orthorhombic Li4OBrCl in Cmcm was studied in hybrid DFT (HSE06), where its density ρ equals 2.674 g cm⁻³, its average nearest-neighbour interatomic distance equals 2.136 Å, its unit-cell parameter a equals 5.452 Å, its unit cell dimension b equals 13.27 Å, its cell length c equals 5.461 Å and its average nearest-neighbor distance around Br (CN = 9) equals 2.772 Å. ZrNbSn2Te7Se in Pm was studied in r2SCAN+D3(BJ), where its density ρ equals 6.231 g cm⁻³, its average nearest-neighbour interatomic distance equals 2.807 Å, its unit-cell parameter a equals 7.291 Å, its unit cell dimension b equals 3.863 Å, its cell length c equals 13.19 Å and its lattice angle β of the conventional cell equals 90.58 °. tetragonal SrAu2AlSn in P4/nmm was studied in DFT (r2SCAN), where its density ρ equals 9.013 g cm⁻³, its average nearest-neighbour interatomic distance equals 2.785 Å and its average nearest-neighbor distance around Sr (CN = 17) equals 3.547 Å. K2PdCd2Cl8 in C2/m was studied in DFT (PBEsol), where its density ρ equals 3.535 g cm⁻³, its average nearest-neighbour interatomic distance equals 2.483 Å, its unit-cell parameter a equals 11.51 Å, its unit cell dimension b equals 6.524 Å, its cell length c equals 9.037 Å and its lattice angle β of the conventional cell equals 106.4 °. Within DFT (r2SCAN), tetragonal Ba3SrAu8Al4Sn4 in I4mm is found to have a density ρ of 9.162 g cm⁻³, an average nearest-neighbour interatomic distance of 2.823 Å, an average nearest-neighbor distance around Ba (CN = 17) of 3.604 Å and an average nearest-neighbor distance around Sr (CN = 17) of 3.575 Å. Within DFT (r2SCAN), monoclinic PdRhRu12 in P2/m is found to have a density ρ of 12.36 g cm⁻³, an average nearest-neighbour interatomic distance of 2.643 Å, a unit-cell parameter a of 4.644 Å, a unit cell dimension b of 2.679 Å, a cell length c of 15.43 Å and a lattice angle β of the conventional cell of 95.74 °. monoclinic YHo2Cs3Se6 in C2/m was studied in DFT (PBEsol) (remark: not the ground state), where its density ρ equals 5.723 g cm⁻³, its average nearest-neighbour interatomic distance equals 3.029 Å, its unit-cell parameter a equals 7.264 Å, its unit cell dimension b equals 12.58 Å, its cell length c equals 8.549 Å and its lattice angle β of the conventional cell equals 106.5 °. Within DFT (r2SCAN), RuCu3Ni5 in Imm2 is found to have a density ρ of 9.575 g cm⁻³, an average nearest-neighbour interatomic distance of 2.473 Å, a unit-cell parameter a of 3.574 Å, a unit cell dimension b of 7.536 Å, a cell length c of 7.538 Å and an average nearest-neighbor distance around Ni (CN = 12) of 2.513 Å. monoclinic Mo3TeSSe4 in Cm was studied in r2SCAN+D3(BJ), where its density ρ equals 6.701 g cm⁻³, its average nearest-neighbour interatomic distance equals 2.503 Å, its unit-cell parameter a equals 13.36 Å, its unit cell dimension b equals 3.322 Å, its cell length c equals 10.18 Å and its lattice angle β of the conventional cell equals 123.1 °. Within DFT (r2SCAN), monoclinic Cu2Hg4Al2TeSe7 in Pm is found to have a density ρ of 6.635 g cm⁻³, an average nearest-neighbour interatomic distance of 2.487 Å, a unit-cell parameter a of 6.908 Å, a unit cell dimension b of 8.256 Å, a cell length c of 7.302 Å and a lattice angle β of the conventional cell of 90.40 °. SnGe3P4 in C2/m was studied in r2SCAN+D3(BJ), where its density ρ equals 4.191 g cm⁻³, its average nearest-neighbour interatomic distance equals 2.360 Å, its unit-cell parameter a equals 12.81 Å, its unit cell dimension b equals 7.394 Å, its cell length c equals 8.823 Å and its lattice angle β of the conventional cell equals 119.1 °. monoclinic Bi6Se2S4Te3 in Cm was studied in HSE06+D3, where its density ρ equals 7.144 g cm⁻³, its average nearest-neighbour interatomic distance equals 2.841 Å, its unit-cell parameter a equals 7.213 Å, its unit cell dimension b equals 12.49 Å, its cell length c equals 10.21 Å and its lattice angle β of the conventional cell equals 103.6 °.